rhombohedral KTaN2 (R-3m, #166); r2SCAN+rVV10; density: 7.61 g/cm³; energy above competing phases: 59 meV/atom; cohesive energy: 5.79 eV/atom
hexagonal ScFeGe (P-62m, #189); DFT (r2SCAN); spin polarisation of the current: 0.0 %; lowest plasma frequency of any direction: 0.49 eV; highest plasma frequency of any direction: 0.76 eV; resistivity times mean free path: 165.1 10⁻¹⁶ Ω m²; resistivity times mean free path, along the best axis: 109.1 10⁻¹⁶ Ω m²; resistivity times mean free path, along the worst axis: 222.1 10⁻¹⁶ Ω m²
trigonal ordered ScBr1.5Cl1.5 (P31m, #157); r2SCAN+D4; volume: 29 Å³ per atom
orthorhombic ordered SrGa0.5Al0.5Si (Pmm2, #25); DFT (r2SCAN); volume: 24 Å³ per atom
orthorhombic LiIr3 (Imm2, #44); DFT-PBEsol; phonon-limited resistivity at 300 K along the best direction: 9.56 μΩ cm; ratio of the highest to the lowest resistivity by direction: 2.52; resistivity at 300 K of a square wire 8 nm wide: 12.6 μΩ cm
cubic La3CuCl3 (Pm-3m, #221); PBEsol, harmonic; lowest optical phonon at Γ (negative if imaginary) by PBEsol: 55 cm⁻¹; highest phonon at Γ without the LO shift by PBEsol: 209 cm⁻¹; lowest phonon among the waves that double the cell (negative if imaginary) by PBEsol: 38 cm⁻¹; most imaginary phonon (negative, or 0 if there is none) by PBEsol: 0 cm⁻¹; top of the phonon spectrum by PBEsol: 218 cm⁻¹; mean phonon frequency by PBEsol: 121 cm⁻¹
tetragonal sodium tetrahydridoborate (P42/nmc, #137); DFT (r2SCAN); magnetic moment: 0.0 μB per atom
jacutingaite-type HgPd2Se3; DFT (r2SCAN); formation energy: -0.4 eV per atom
Tm2Hg4Zn3 (C2/m); a learned potential, Reuss's bound at 300 K, on a structure that the potential relaxed and DFT didn't; Reuss bulk modulus at 300 K by a learned potential: 70.2 GPa
orthorhombic Nb3AuB4 (Pmmm, #47); DFT (r2SCAN); magnetic moment: 0.0 μB per atom
LiCdO (P-3m1); hybrid DFT (HSE06); formation energy: -1.2 eV per atom
monoclinic Rb2KTaOS3 (Cm, #8); DFT (LDA); calculated least direct gap: 2.80 eV
MgCu4P2 (R-3m); DFT (r2SCAN); formation energy: -0.2 eV per atom
rhombohedral RbCdScTe3 (R-3m, #166); r2SCAN, of the electrons alone, at long wavelengths; refractive index: 2.620; birefringence: 0.359
rhombohedral SrBi2S4 (R-3m, #166); hybrid DFT (HSE06); calculated least direct gap: 1.94 eV
RbTl2Cr3O12 (C2/m); r2SCAN, of the electrons alone, at long wavelengths; refractive index: 1.952; birefringence: 0.200
DyS2 (P4/nmm); r2SCAN, for the best-conducting or the mean polarisation; energy of the lowest plasmon for the best-conducting or the mean polarisation: 2.55 eV
tetragonal NaMg2Au4 (I4/mmm, #139); DFT (r2SCAN); formation energy: -0.4 eV per atom
orthorhombic Lu3B2N3 (Cmmm, #65); DFT (r2SCAN); width of the clear window above the lowest plasmon: 0.00 eV; width of the hyperbolic range of photon energy: 0.83 eV; chroma C*: 12; lightness L*: 52; redness a*: -1; yellowness b*: -12
Li2CuSn2 (P-3m1); r2SCAN, for the best-conducting or the mean polarisation (remark: above a zero of ε1 at 1.71 eV that is too damped to count); energy of the lowest plasmon for the best-conducting or the mean polarisation: 13.51 eV
tetragonal BeB2Te4 (I-4, #82); r2SCAN+rVV10; lowest optical vibration at Γ: 98 cm⁻¹; highest vibration at Γ, with the longitudinal shift: 567 cm⁻¹
Hf2ZrS6 (P-31m); DFT (r2SCAN); static dielectric constant: 27
tetragonal ordered AgHg0.5Zn0.5 (P4/mmm, #123); DFT-PBEsol; logarithmic mean energy of the phonons that couple: 7.0 meV; London penetration depth without defects: 29 nm; coherence length without defects: 10075 nm; product of λ and the phonons' mean square energy: 40 meV²
CaTe3 (P-3m1); r2SCAN+rVV10; magnetic moment: 0.0 μB per atom
Mo2ReSiC (Cmcm); DFT (r2SCAN); share of sunlight that a flat surface absorbs: 38 %; plasmonic quality −ε1/ε2 at 450 nm: 0.10; reflectance at 450 nm: 53 %; contrast of the reflectance between polarisations at 450 nm: 14 points
orthorhombic RbAuTe (Pmma, #51); r2SCAN+rVV10; lowest optical vibration at Γ: 40 cm⁻¹; highest vibration at Γ, with the longitudinal shift: 207 cm⁻¹
DyPt2Be3 (P6/mmm); DFT (r2SCAN); volume: 14 Å³ per atom
hexagonal SrZn2 (P6/mmm, #191); DFT (r2SCAN); density: 4.84 g/cm³; energy above competing phases: -10 meV/atom; cohesive energy: 1.83 eV/atom; states at Fermi level: 0.70 per eV per atom
orthorhombic Ag3O2 (Immm, #71), wavelength: 633, thickness: 10; PBEsol, for the best-conducting or the mean polarisation; energy of the lowest plasmon for the best-conducting or the mean polarisation: 4.40 eV
monoclinic GaTe (C2/m); DFT (r2SCAN); electronic permittivity: 8.66; vs experiment: electronic permittivity 6.2
hexagonal Zr2CSb (P63/mmc, #194); r2SCAN, for the best-conducting or the mean polarisation (remark: above a zero of ε1 at 2.51 eV that is too damped to count); energy of the lowest plasmon for the best-conducting or the mean polarisation: 18.24 eV
tetragonal YRu2Si2 (I4/mmm, #139); DFT (r2SCAN); resistivity at 300 K of a square wire 8 nm wide in r2SCAN: 21.9 μΩ cm